| Formula | Space group | Functional | Cell volume per atom [Å^3/atom] |
|---|---|---|---|
| tetragonal K₂Na₄Fe₂O₅ | No. 136 | r2SCAN+U | 16.1 |
| orthorhombic Y₃RhSe₂ | No. 71 | r2SCAN | 24.2 |
| Ca2CuIrO6 | P21/c | r2SCAN | 11.4 |
| monoclinic La₆Pd₂N | No. 14 | r2SCAN | 28.7 |
| trigonal CaRhRuO₆ | No. 163 | r2SCAN | 12.6 |
| tetragonal Pd₂CuAu | No. 123 | r2SCAN | 14.8 |
| orthorhombic La₃Pd₄Cu₄ | No. 71 | r2SCAN | 19.6 |
| MnNi4In | F-43m | r2SCAN | 12.7 |
| triclinic RbCd₂PuCl₈ | No. 2 | r2SCAN+rVV10 | 29.1 |
| monoclinic Au₂P₂S₆ | No. 12 | r2SCAN+rVV10 | 21.7 |
| hexagonal AmCd₃P₃ | No. 194 | r2SCAN | 23.4 |
| orthorhombic Sr₃Pt₂P₃ | No. 63 | r2SCAN | 22.7 |
| rhombohedral Na₃Y₃NpS₈ | No. 166 | r2SCAN | 24.4 |
| orthorhombic YAgZn₃ | No. 63 | r2SCAN | 18.6 |
| hexagonal Sc₆CrTe₂ | No. 189 | r2SCAN | 22.7 |
| tetragonal CaNi₂SiAs | No. 107 | r2SCAN | 15.6 |